Calculated properties

crystal & space group & system & method & remark & result \\
\hline
4H-silicon carbide & - & Si-site vacancy complexed with a substitutional B impurity at the Si site, hexagonal–hexagonal Si site pair, spin magnetic moment per defect of 1 μB at charge 0 and 0 μB at charge -1 & HISS + one-dimensional multiphonon theory with HSE06 coupling & the same atoms are lower as another defect; may be a broken-symmetry spin state; the spin is unsure; from an extrapolated curve; other routes probably dominate; such values missed their lab check badly, and real capture can be far faster & direct multiphonon electron capture cross-section at 300 K, charge state 0 5.4e-20 cm² \\
the reaction CC(O)O* → CO2* + C* on Mo(321) & - & - & harmonic transition-state theory on optB88-vdW//rev-vdW-DF2 & the same calculation in rev-vdW-DF2 missed its lab check on barriers; the saddle has no imaginary mode on a rigid slab; the barrier may be too low, as DFT didn't follow the whole path & log10(kf/s⁻¹) at 200 °C 3.3; log10(kf/s⁻¹) at 300 °C 5.0; log10(kf/s⁻¹) at 400 °C 6.2; log10(k_rev/s⁻¹) at 300 °C, per site at unit coverages 4.7 \\
gas-phase ion-pair formation e⁻ + SiMeEt → SiEt⁺ + CH3⁻ + e⁻ & - & - & r2SCAN-D4//ωB97X-D3(BJ) & not checked against measurements & thermochemical threshold Eth(0 K) 9.91 eV \\
GeO2/Ge(001) system with nitrogen incorporation & - & model's 10 Ge atoms bonded to three O and one N in the amorphous GeO2 in a stack & PBEsol on HSE06 geometries & atoms' shifts narrowly missed their lab check; one small model of the interface; includes this model's interface dipole & mean Ge 2p chemical shift (initial state) from the average binding energy in the bulk-like Ge region 0.24 eV; lowest initial-state shift ΔEB of the Ge 2p level relative to its mean in the interior of the germanium 0.01 eV; highest Ge 2p binding energy shift in the initial-state approximation, referenced to the average inside the germanium 0.59 eV \\
Cl occupying the oxygen site in amorphous 2:2:1 In-Ga-Zn oxide & - & at an O site originally bonded to In at 2.12 Å, Zn at 2.13 Å, In at 2.19 Å, In at 2.25 Å, Fermi level at the conduction band minimum, against ½Cl2 and ½O2 & r2SCAN & a learned potential made the glass; not checked against measurements; one site in one model; includes a lasting rearrangement of the glass & defect formation energy E^f[X^q] for q = -1 3.60 eV \\
cubic W (tungsten) & Pm-3n & H at an interstitial site, alternative low-energy site, H coordinated by 4 W, 1.75 Å from the nearest ideal W position & r2SCAN+rVV10 on rescaled r2SCAN geometries & not checked against measurements & energy relative to the most stable r2SCAN site (H with 4 W neighbors) excluding zero-point energy 0.09 eV \\
N(CH3)3 adsorbed on Pt(111) & - & - & rev-vdW-DF2 & this method missed its lab check on binding energies & free energy of adsorption with harmonic vibrational contributions at 200 °C and 10 Pa -0.10 eV; free energy of adsorption with harmonic vibrational contributions at 300 °C and 10 Pa 0.15 eV; free energy of adsorption with harmonic vibrational contributions at 400 °C and 10 Pa 0.41 eV \\
(0001) surface of β-Si3N4 with 6.0 OH and 6.0 NH groups per square nanometre & - & reaction O-H* + RuCpEt(CO)2 → O-Ru(C5H5)(CO)2* + C2H6 (RuCpEt(CO)2 = dicarbonyl(cyclopentadienyl)(ethyl)ruthenium), A = 1.50 nm² per cell & r2SCAN+rVV10 & not checked against measurements; the slab has a lower form & adsorbed-product state energy with respect to the isolated reactants -1.06 eV; reaction energy including product desorption, relative to the separated reactants -0.78 eV; E_des of the gaseous product 0.28 eV \\
bare (110) face of RuAl & - & surface Ru atom (bonded to 6 Al and 4 Ru, and to 2 C and Ru of the adsorbate; 0.3 Å above the adsorbate-free surface's top heavy atom; one of 2 alike) beside intact adsorbed (2,4-dimethylpentadienyl)(ethylcyclopentadienyl)ruthenium, coverage = 1.00/nm2 & r2SCAN+rVV10 & partly dissociated, with a bond stretched by over 18% & distance from Ru to its nearest bonded Al neighbour 2.61 Å; longest Ru-Al bond distance 2.82 Å; shortest Ru–Ru bond 2.87 Å; longest Ru–Ru bond length 3.23 Å; shortest Ru–C bond length to the adsorbate 2.16 Å; d_max(Ru–C_ads) 2.25 Å \\
methyl-terminated amorphous SiO2 with residual OH (2.8 Si-CH3 and 1.4 OH per nm²), a model of SiOCH & - & reaction O-H* + acetone → O-(acetone·H)*, supercell area 1.45 nm², p_gas = 10 Pa & transition-state theory on optB88-vdW//r2SCAN+rVV10 & r2SCAN+rVV10 missed its lab check on sticking probabilities; one patch of a glass that a learned potential made; the slab may have a lower form & activation energy of the reaction from the adsorbed state, from the local Arrhenius slope at 250 °C 1.77 eV; log10 of the rate constant from the adsorbed state in s⁻¹ at 250 °C -5.0; log10(k_−1/s⁻¹) for the reverse step at 250 °C 2.3; lg(rf / s⁻¹) per site, reverse reaction excluded, T = 250 °C -8.9 \\
a free-standing (011) film of 5 cation layers cut from polar orthorhombic (Pmn21) HfO2 & - & indexed on a 3.4 × 5.1 × 3.8 Å cell, 1×2 cell, with 1 × (O²⁻ added on the positive face and O²⁻ taken off on the negative face) per 87 Å² cell & PBEsol on r2SCAN+rVV10 geometries & not checked against measurements; it may have no barrier to the lower form; only metastable & vacuum level difference between the polar faces (positive minus negative) -0.49 eV \\
gaseous N-methylmethanimine (MeNCH2) & - & C atom (bonded to 2 H and N), one molecule in free space & PBEsol ΔSCF on r2SCAN+rVV10 geometries & - & EB(C 1s) (E_vac = 0, calibrated to one experimental line) 291.87 eV; EB(C 1s) − EB(C 1s of C bonded to 4 H in gas-phase CH4) 1.03 eV \\
the gas-phase reaction W(OEt)6 → W(OH)(OEt)5 + C2H4 & - & - & PBE0-D3(BJ) & not checked against measurements & reaction enthalpy at 298 K 78.9 kJ/mol; reaction entropy change at 298 K, 1 bar 173 J/(mol K) \\
clean Ru(0001) & - & tricarbonyl(trimethylenemethane)ruthenium adsorbed on a full inhibitor layer of butylamine (bound by BuNH2 → C4H10N* + ½ H2; 2.5 per nm²), A = 1.57 nm² per cell & transition-state theory on rev-vdW-DF2//r2SCAN+rVV10 & not checked against measurements; it binds more strongly between the inhibitors; with estimated vibrations & log10(k_des/s⁻¹) for molecular desorption at 150 °C 12.6 \\
cassiterite (tin dioxide) & - & substitutional vanadium impurity at the Sn site, net charge +1 e & PBEsol & - & V-O bond length (4 nearest O atoms) 1.90 Å; V–O bond-stretching stiffness for each of the 4 O atoms closest to V 2.9 eV/Å²; d(V–O) for the 5th–6th nearest O atoms 1.95 Å; k_stretch(V–O) for the 5th–6th nearest O 0.6 eV/Å² \\
dissociative electron attachment to gas-phase WO2I yielding WO2⁻ + I & - & - & PBE0-D3(BJ)//ωB97X-D3(BJ) & not checked against measurements; includes a large, rough spin-orbit shift & thermochemical threshold Eth(0 K) 1.44 eV \\